Computed values

Compound; System; Method; Remark; Result
non-crystalline In-Ga oxide of metal composition In:Ga = 3:1; "O atom (bonded to 2 In and 2 Ga; 3.73 Å from the defect) at an O vacancy (charge +2; the missing O was bonded to 1 In and 2 Ga; nearest metals Ga at 2.1 Å, In at 2.3 Å, Ga at 2.8 Å, In at 3.4 Å and Ga at 3.4 Å)"; r²SCAN; "not checked against measurements; a learned potential made the glass; includes a lasting rearrangement of the glass; without the cell's charged background, about 0.2 eV higher per unit of positive charge; with the core hole its sign may differ"; "O 1s binding energy shift without final-state effects, relative to the O average in the defect-free film 1.11 eV; initial-state O 1s core-level binding energy shift relative to the same atom in the defect-free structure 0.45 eV"
non-crystalline Ga-Zn oxide of metal composition Ga:Zn = 5:1; "O atom (bonded to 3 Ga; to 3 Ga and 1 Zn without the defect; 2.51 Å from the defect) at an O vacancy holding one H (charge -1; as H on metal; the missing O was bonded to 3 Ga; nearest metals Ga at 1.3 Å, Ga at 2.0 Å, Ga at 2.4 Å, Ga at 3.0 Å and Ga at 3.5 Å)"; r²SCAN; "not checked against measurements; a learned potential made the glass; metals trap two of the electrons, and in HSE06 such forms are almost never as stable as charge +1; without the cell's charged background, about 0.2 eV higher per unit of positive charge; with the core hole its sign may differ"; "O 1s binding energy shift without final-state effects, relative to the O average in the defect-free film -0.21 eV; initial-state O 1s core-level binding energy shift relative to the same atom in the defect-free structure -0.50 eV"
amorphous In-Ga-Zn oxide (In:Ga:Zn = 2:1:2); "O atom (bonded to 1 In, 1 Ga and 1 Zn; 3.54 Å from the defect) at interstitial H (charge -1; as H on metal; nearest metals Zn at 1.7 Å, In at 1.8 Å, In at 2.4 Å, In at 3.1 Å and Zn at 3.6 Å)"; r²SCAN; "not checked against measurements; a learned potential made the glass; usually not the lowest form at this charge; without the cell's charged background, about 0.2 eV higher per unit of positive charge; with the core hole its sign may differ"; "O 1s binding energy shift without final-state effects, relative to the O average in the defect-free film -0.41 eV; initial-state O 1s core-level binding energy shift relative to the same atom in the defect-free structure 0.12 eV"
amorphous InGaZnO₄ generated with a cooling rate of 270 K/ps; "O atom (bonded to 1 In and 2 Ga; to 1 In, 2 Ga and 1 Zn without the defect; 2.37 Å from the defect) at interstitial H (charge -1; as a hydroxyl; nearest metals Ga at 2.3 Å, Ga at 2.3 Å, Zn at 2.4 Å, Zn at 2.5 Å and In at 3.2 Å)"; r²SCAN; "not checked against measurements; a learned potential made the glass; metals trap two of the electrons, and in HSE06 such forms are almost never as stable as charge +1; includes a lasting rearrangement of the glass; without the cell's charged background, about 0.2 eV higher per unit of positive charge; with the core hole its sign may differ"; "O 1s binding energy shift without final-state effects, relative to the O average in the defect-free film -0.40 eV; initial-state O 1s core-level binding energy shift relative to the same atom in the defect-free structure -0.05 eV"
amorphous mixed oxide of indium, gallium and zinc in the atomic proportions 1:1:4; "O atom (bonded to 1 In and 3 Zn; 3.59 Å from the defect) at an O vacancy (charge +2; the missing O was bonded to 1 In and 3 Zn; nearest metals Zn at 2.4 Å, Zn at 2.4 Å, Zn at 2.4 Å, In at 2.6 Å and Zn at 3.1 Å)"; r²SCAN; "not checked against measurements; a learned potential made the glass; includes a lasting rearrangement of the glass; without the cell's charged background, about 0.2 eV higher per unit of positive charge; with the core hole its sign may differ"; "O 1s binding energy shift without final-state effects, relative to the O average in the defect-free film 0.44 eV; initial-state O 1s core-level binding energy shift relative to the same atom in the defect-free structure 0.35 eV"
non-crystalline In-Ga oxide of metal composition In:Ga = 1:5; "O atom (bonded to 4 Ga; 3.88 Å from the defect) at an O vacancy holding one H (charge +1; as H on metal; the missing O was bonded to 3 Ga; nearest metals Ga at 1.9 Å, Ga at 2.1 Å, Ga at 2.3 Å, In at 3.0 Å and Ga at 3.4 Å)"; r²SCAN; "not checked against measurements; a learned potential made the glass; without the cell's charged background, about 0.2 eV higher per unit of positive charge; with the core hole its sign may differ"; "O 1s binding energy shift without final-state effects, relative to the O average in the defect-free film 0.39 eV; initial-state O 1s core-level binding energy shift relative to the same atom in the defect-free structure 0.28 eV"
amorphous mixed oxide of indium, gallium and zinc in the atomic proportions 10:1:1; "O atom (bonded to 1 In, 1 Ga and 1 Zn; 3.46 Å from the defect) at interstitial H (charge -1; as H on metal; nearest metals In at 2.0 Å, In at 2.0 Å, In at 2.5 Å, In at 3.0 Å and Zn at 3.1 Å)"; r²SCAN; "not checked against measurements; a learned potential made the glass; usually not the lowest form at this charge; without the cell's charged background, about 0.2 eV higher per unit of positive charge; with the core hole its sign may differ"; "O 1s binding energy shift without final-state effects, relative to the O average in the defect-free film -0.12 eV; initial-state O 1s core-level binding energy shift relative to the same atom in the defect-free structure -0.01 eV"
amorphous mixed oxide of indium, gallium and zinc in the atomic proportions 3:1:1; "O atom (bonded to 3 In and 1 Ga; 3.31 Å from the defect) at interstitial H (charge -1; as a hydroxyl; nearest metals In at 2.7 Å, In at 2.7 Å, In at 2.9 Å, In at 3.0 Å and Ga at 3.0 Å)"; r²SCAN; "not checked against measurements; a learned potential made the glass; metals trap two of the electrons, and in HSE06 such forms are almost never as stable as charge +1; without the cell's charged background, about 0.2 eV higher per unit of positive charge; with the core hole its sign may differ"; "O 1s binding energy shift without final-state effects, relative to the O average in the defect-free film 0.23 eV; initial-state O 1s core-level binding energy shift relative to the same atom in the defect-free structure 0.09 eV"
non-crystalline In-Zn oxide of metal composition In:Zn = 1:5; "O atom (bonded to 2 In and 1 Zn; 2.86 Å from the defect) at an O vacancy holding two H (charge 0; as two H on metals; the missing O was bonded to 3 In; nearest metals In at 2.0 Å, In at 2.3 Å, In at 2.8 Å, Zn at 3.5 Å and Zn at 3.6 Å)"; r²SCAN; "not checked against measurements; a learned potential made the glass; with the core hole its sign may differ"; "O 1s binding energy shift without final-state effects, relative to the O average in the defect-free film -0.25 eV; initial-state O 1s core-level binding energy shift relative to the same atom in the defect-free structure 0.07 eV"
amorphous In-Ga-Zn oxide (In:Ga:Zn = 4:2:3); "O atom (bonded to 3 In and 1 Zn; 2.87 Å from the defect) at an O vacancy holding two H (charge +2; as one H on metal and a hydroxyl; the missing O was bonded to 2 In and 2 Ga; nearest metals Ga at 1.8 Å, Ga at 2.2 Å, In at 2.4 Å, In at 2.5 Å and Zn at 3.5 Å)"; r²SCAN; "not checked against measurements; a learned potential made the glass; without the cell's charged background, about 0.2 eV higher per unit of positive charge; with the core hole its sign may differ"; "O 1s binding energy shift without final-state effects, relative to the O average in the defect-free film 0.26 eV; initial-state O 1s core-level binding energy shift relative to the same atom in the defect-free structure 0.34 eV"
amorphous form of In₂O₃; "O atom (bonded to 4 In; 3.11 Å from the defect) at an O vacancy holding one H (charge -1; as H on metal; the missing O was bonded to 3 In; nearest metals In at 2.1 Å, In at 2.4 Å, In at 2.5 Å, In at 3.2 Å and In at 3.6 Å)"; r²SCAN; "not checked against measurements; a learned potential made the glass; it may ionize in a larger cell; metals trap two of the electrons, and in HSE06 such forms are almost never as stable as charge +1; includes a lasting rearrangement of the glass; without the cell's charged background, about 0.2 eV higher per unit of positive charge; with the core hole its sign may differ"; "O 1s binding energy shift without final-state effects, relative to the O average in the defect-free film 0.19 eV; initial-state O 1s core-level binding energy shift relative to the same atom in the defect-free structure 0.14 eV"
amorphous mixed oxide of indium, gallium and zinc in the atomic proportions 2:3:1; "O atom (bonded to 1 In, 2 Ga and 1 Zn; to 1 In and 3 Ga without the defect; 2.59 Å from the defect) at an O vacancy holding one H (charge -1; as H on metal; the missing O was bonded to 1 In, 2 Ga and 1 Zn; nearest metals Zn at 1.5 Å, Ga at 1.8 Å, Ga at 2.1 Å, Zn at 2.6 Å and In at 3.6 Å)"; r²SCAN; "not checked against measurements; a learned potential made the glass; metals trap two of the electrons, and in HSE06 such forms are almost never as stable as charge +1; without the cell's charged background, about 0.2 eV higher per unit of positive charge; with the core hole its sign may differ"; "O 1s binding energy shift without final-state effects, relative to the O average in the defect-free film -0.32 eV; initial-state O 1s core-level binding energy shift relative to the same atom in the defect-free structure -0.06 eV"
amorphous In-Ga-Zn oxide (In:Ga:Zn = 3:1:2); "O atom (bonded to 1 In, 1 Ga and 1 Zn; to 2 In, 1 Ga and 1 Zn without the defect; 2.59 Å from the defect) at an O vacancy (charge +2; the missing O was bonded to 1 In, 2 Ga and 1 Zn; nearest metals Zn at 2.0 Å, In at 2.1 Å, Ga at 2.2 Å, Ga at 2.3 Å and In at 3.7 Å)"; r²SCAN; "not checked against measurements; a learned potential made the glass; includes a lasting rearrangement of the glass; without the cell's charged background, about 0.2 eV higher per unit of positive charge; with the core hole its sign may differ"; "O 1s binding energy shift without final-state effects, relative to the O average in the defect-free film 0.35 eV; initial-state O 1s core-level binding energy shift relative to the same atom in the defect-free structure 0.14 eV"
amorphous In-Zn oxide (In:Zn = 2:1); "O atom (bonded to 3 In and 1 Zn; 2.90 Å from the defect) at interstitial H (charge -1; as H on metal; nearest metals In at 1.9 Å, In at 1.9 Å, In at 3.0 Å, In at 3.1 Å and In at 3.4 Å)"; r²SCAN; "not checked against measurements; a learned potential made the glass; the structure isn't a minimum in HSE06; usually not the lowest form at this charge; without the cell's charged background, about 0.2 eV higher per unit of positive charge; with the core hole its sign may differ"; "O 1s binding energy shift without final-state effects, relative to the O average in the defect-free film -0.33 eV; initial-state O 1s core-level binding energy shift relative to the same atom in the defect-free structure -0.18 eV"
non-crystalline In-Ga oxide of metal composition In:Ga = 1:1; "O atom (bonded to 1 In and 2 Ga; to 2 In and 1 Ga without the defect; 1.98 Å from the defect) at an O vacancy holding one H (charge +1; as H on metal; the missing O was bonded to 1 In and 2 Ga; nearest metals Ga at 1.8 Å, Ga at 2.2 Å, In at 2.5 Å, Ga at 2.8 Å and In at 3.6 Å)"; r²SCAN; "not checked against measurements; a learned potential made the glass; without the cell's charged background, about 0.2 eV higher per unit of positive charge; with the core hole its sign may differ"; "O 1s binding energy shift without final-state effects, relative to the O average in the defect-free film -0.18 eV; initial-state O 1s core-level binding energy shift relative to the same atom in the defect-free structure 0.26 eV"
amorphous In-Ga-Zn oxide (In:Ga:Zn = 3:2:1); "O atom (bonded to 2 In and 1 Ga; 2.00 Å from the defect) at interstitial H (charge +1; as a hydroxyl; nearest metals In at 2.6 Å, Ga at 2.6 Å, In at 2.8 Å, In at 3.1 Å and In at 3.1 Å)"; r²SCAN; "not checked against measurements; a learned potential made the glass; includes a lasting rearrangement of the glass; without the cell's charged background, about 0.2 eV higher per unit of positive charge; with the core hole its sign may differ"; "O 1s binding energy shift without final-state effects, relative to the O average in the defect-free film 0.06 eV; initial-state O 1s core-level binding energy shift relative to the same atom in the defect-free structure -0.14 eV"
amorphous mixed oxide of indium, gallium and zinc in the atomic proportions 1:3:2; "O atom (bonded to 2 Ga and 1 Zn; 3.79 Å from the defect) at interstitial H (charge +1; as a hydroxyl; nearest metals Ga at 2.4 Å, Zn at 2.5 Å, Zn at 2.8 Å, Zn at 2.9 Å and Zn at 2.9 Å)"; r²SCAN; "not checked against measurements; a learned potential made the glass; without the cell's charged background, about 0.2 eV higher per unit of positive charge; with the core hole its sign may differ"; "O 1s binding energy shift without final-state effects, relative to the O average in the defect-free film 0.72 eV; initial-state O 1s core-level binding energy shift relative to the same atom in the defect-free structure 0.19 eV"
amorphous mixed oxide of indium, gallium and zinc in the atomic proportions 4:1:1; "O atom (bonded to 4 In; 2.34 Å from the defect) at interstitial H (charge +1; as a hydroxyl; nearest metals In at 2.7 Å, In at 2.7 Å, In at 2.8 Å, In at 3.0 Å and In at 3.1 Å)"; r²SCAN; "not checked against measurements; a learned potential made the glass; the structure isn't a minimum in HSE06; includes a lasting rearrangement of the glass; without the cell's charged background, about 0.2 eV higher per unit of positive charge; with the core hole its sign may differ"; "O 1s binding energy shift without final-state effects, relative to the O average in the defect-free film 0.16 eV; initial-state O 1s core-level binding energy shift relative to the same atom in the defect-free structure 0.03 eV"
amorphous mixed oxide of indium, gallium and zinc in the atomic proportions 1:2:1; O atom (neighbours Zn at 1.93 Å (which has 4 O), In at 2.04 Å (5 O), In at 2.20 Å (6 O)), defect-free quenched configuration #1; r²SCAN; "not checked against measurements; a learned potential made the glass"; O 1s binding energy shift without final-state effects, relative to the O average in the defect-free film -0.21 eV
amorphous In-Ga-Zn oxide (In:Ga:Zn = 2:1:1); "O atom (bonded to 2 In and 1 Ga; 3.77 Å from the defect) at interstitial H (charge -1; as a hydroxyl; nearest metals Ga at 2.4 Å, In at 2.5 Å, In at 2.6 Å, Zn at 2.7 Å and In at 3.0 Å)"; r²SCAN; "not checked against measurements; a learned potential made the glass; it may ionize in a larger cell; metals trap two of the electrons, and in HSE06 such forms are almost never as stable as charge +1; without the cell's charged background, about 0.2 eV higher per unit of positive charge; with the core hole its sign may differ"; "O 1s binding energy shift without final-state effects, relative to the O average in the defect-free film -0.27 eV; initial-state O 1s core-level binding energy shift relative to the same atom in the defect-free structure -0.11 eV"
non-crystalline In-Zn oxide of metal composition In:Zn = 1:3; "O atom (bonded to 1 In and 3 Zn; 3.51 Å from the defect) (the higher in shift of 2 such) at an O vacancy (charge +2; the missing O was bonded to 2 In and 2 Zn; nearest metals Zn at 1.8 Å, Zn at 2.4 Å, In at 2.6 Å, Zn at 2.6 Å and In at 2.7 Å)"; r²SCAN; "not checked against measurements; a learned potential made the glass; without the cell's charged background, about 0.2 eV higher per unit of positive charge; with the core hole its sign may differ"; "O 1s binding energy shift without final-state effects, relative to the O average in the defect-free film -0.17 eV; initial-state O 1s core-level binding energy shift relative to the same atom in the defect-free structure -0.03 eV"
amorphous In-Ga oxide (In:Ga = 1:2); "O atom (bonded to 1 In and 3 Ga; 3.93 Å from the defect) at interstitial H (charge +1; as a hydroxyl; nearest metals Ga at 2.5 Å, Ga at 2.6 Å, In at 2.7 Å, Ga at 2.7 Å and In at 2.9 Å)"; r²SCAN; "not checked against measurements; a learned potential made the glass; includes a lasting rearrangement of the glass; without the cell's charged background, about 0.2 eV higher per unit of positive charge; with the core hole its sign may differ"; "O 1s binding energy shift without final-state effects, relative to the O average in the defect-free film 0.61 eV; initial-state O 1s core-level binding energy shift relative to the same atom in the defect-free structure 0.03 eV"
non-crystalline In-Zn oxide of metal composition In:Zn = 5:1; "O atom (bonded to 3 In and 1 Zn; 2.90 Å from the defect) at an O vacancy (charge 0; the missing O was bonded to 1 In and 2 Zn; nearest metals In at 1.7 Å, Zn at 1.7 Å, Zn at 2.6 Å, In at 3.5 Å and In at 3.6 Å)"; r²SCAN; "not checked against measurements; a learned potential made the glass; with the core hole its sign may differ"; "O 1s binding energy shift without final-state effects, relative to the O average in the defect-free film 0.14 eV; initial-state O 1s core-level binding energy shift relative to the same atom in the defect-free structure 0.13 eV"
amorphous mixed oxide of indium, gallium and zinc in the atomic proportions 1:3:6; "O atom (bonded to 3 Ga and 1 Zn; 2.97 Å from the defect) at an O vacancy (charge 0; the missing O was bonded to 1 Ga and 3 Zn; nearest metals Ga at 1.6 Å, Zn at 1.6 Å, Zn at 1.9 Å, Zn at 2.5 Å and Zn at 3.3 Å)"; r²SCAN; "not checked against measurements; a learned potential made the glass; with the core hole its sign may differ"; "O 1s binding energy shift without final-state effects, relative to the O average in the defect-free film 0.62 eV; initial-state O 1s core-level binding energy shift relative to the same atom in the defect-free structure -0.16 eV"